Calculations on a film of B1 KF(100) on tetragonal InGaAs2(001) [zincblende (100)] with r2SCAN+rVV10 yield an ideal work of separation of 0.37 J m-2, a shortest interfacial contact distance of 1.94 angstrom and an interfacial dipole energy of -1.52 eV.